Computed values

formula  space group  system  method  result
Mg4Hf7N12  C2  (150) surface  r²SCAN  specific surface energy 1.8 J/m^2
rhombohedral SnSrAs₂  R3̄m, #166  -  r²SCAN  volume 27 Å³ per atom